- Y₆Ru₅Zn in Immm: DFT (r2SCAN) interband ε2 at 3 eV 11, interband ε2 at 5 eV 9.1